Calculated properties

* K2LiBi (P6/mmm): DFT-HSE06 computed least direct gap 1.06 eV
* HgCsF (P4/nmm, No. 129): DFT-HSE06 computed least direct gap 2.43 eV